Formula & Space group & Method & Result \\
\hline
triclinic CoSnF$_6$·6H$_2$O & P$\bar{1}$, triclinic & r2SCAN+U+rVV10 & sizes of spin moments (with spin-orbit coupling, Co) 2.65 μB; net spin moment (with spin-orbit coupling) 3.00 μB per formula unit \\
monoclinic Eu$_2$MgNpO$_6$ & C2/m, monoclinic & r2SCAN+U & sizes of spin moments (with spin-orbit coupling, Eu) 6.33 μB; sizes of spin moments (with spin-orbit coupling, Np) 1.68 μB; net spin moment (with spin-orbit coupling) 14.84 μB per formula unit \\
rhombohedral Na$_4$Sc$_3$PuS$_8$ & R$\bar{3}$m, rhombohedral & DFT-r2SCAN & sizes of spin moments (with spin-orbit coupling, Pu) 4.46 μB; net spin moment (with spin-orbit coupling) 4.85 μB per formula unit \\
tetragonal NpOCl$_4$ & I4/m, tetragonal & r2SCAN+rVV10 & sizes of spin moments (with spin-orbit coupling, Np) 1.04 μB \\
tetragonal YbFeNiGe$_2$ & I$\bar{4}$m2, tetragonal & DFT-r2SCAN & sizes of spin moments (with spin-orbit coupling, Fe) 2.57 μB \\
hexagonal CoIr$_3$ & P6$_3$/mmc, hexagonal & DFT-r2SCAN & sizes of spin moments (with spin-orbit coupling, Co) 2.14 μB; sizes of spin moments (with spin-orbit coupling, Ir) 0.48 μB; net spin moment (with spin-orbit coupling) 3.44 μB per formula unit \\
cubic YbCu$_3$Mn$_4$O$_{12}$ & Im$\bar{3}$, cubic & r2SCAN+U & sizes of spin moments (with spin-orbit coupling, Yb) 0.69 μB; sizes of spin moments (with spin-orbit coupling, Cu) 0.64 μB; sizes of spin moments (with spin-orbit coupling, Mn) 2.83 μB; net spin moment (with spin-orbit coupling) 9.10 μB per formula unit \\
triclinic Au(AsF$_6$)$_2$ & P$\bar{1}$, triclinic & r2SCAN+rVV10 & sizes of spin moments (with spin-orbit coupling, Au) 0.59 μB \\
hexagonal MnTa$_4$S$_8$ & P6$_3$/mmc, hexagonal & DFT-r2SCAN & sizes of spin moments (with spin-orbit coupling, Mn) 4.12 μB; net spin moment (with spin-orbit coupling) 3.96 μB per formula unit \\
Cs3Np3SnS8 & R-3m & r2SCAN+rVV10 & sizes of spin moments (with spin-orbit coupling, Np) 3.21 μB \\
tetragonal CaCoPtGe$_2$ & I$\bar{4}$m2, tetragonal & DFT-r2SCAN & sizes of spin moments (with spin-orbit coupling, Co) 1.42 μB \\
tetragonal CeNi$_2$Sb$_2$ & P4/nmm, tetragonal & DFT-r2SCAN & sizes of spin moments (with spin-orbit coupling, Ce) 0.98 μB \\
Yb(SeO3)F & P21/c & DFT-r2SCAN & sizes of spin moments (with spin-orbit coupling, Yb) 0.87 μB; net spin moment (with spin-orbit coupling) 0.92 μB per formula unit \\
orthorhombic Ni$_2$Pt$_2$Cu & Immm, orthorhombic & DFT-r2SCAN & sizes of spin moments (with spin-orbit coupling, Ni) 0.85 μB; sizes of spin moments (with spin-orbit coupling, Pt) 0.22 μB; net spin moment (with spin-orbit coupling) 1.99 μB per formula unit \\
orthorhombic Fe$_3$Co$_2$Ir$_3$ & Pmmm, orthorhombic & DFT-r2SCAN & sizes of spin moments (with spin-orbit coupling, Co) 2.09 μB; sizes of spin moments (with spin-orbit coupling, Ir) 0.80 μB; net spin moment (with spin-orbit coupling) 15.71 μB per formula unit \\
rhombohedral CaNiIr$_2$Al$_4$ & R$\bar{3}$m, rhombohedral & DFT-r2SCAN & sizes of spin moments (with spin-orbit coupling, Ni) 0.21 μB; net spin moment (with spin-orbit coupling) 0.58 μB per formula unit \\